{"formula": "silicon carbide", "sg": "#8", "case": "(010) surface plane, d_slab = 5.8 Å", "xc": "DFT-PBEsol", "VBM depth below vacuum [eV]": 4.78, "experiment": "SiC (cubic, F-43m): ionisation energy = 7 eV (photoemission threshold)"}
{"formula": "HfPtSe2Te2", "case": "sheet", "xc": "DFT-PBEsol", "remark": "doubtful", "electron work function [eV]": 4.36}
{"formula": "BiSbTe3", "sg": "#160", "case": "ultrathin sheet, 2-layer stack", "xc": "PBE+D3(BJ)", "calculated energy band gap [eV]": 0.46}
{"formula": "kesterite CZTSe", "case": "In_{Sn}, 1 in every 4 substituted", "xc": "DFT-PBEsol", "calculated energy separation between the highest filled and lowest empty states [eV]": 0.000}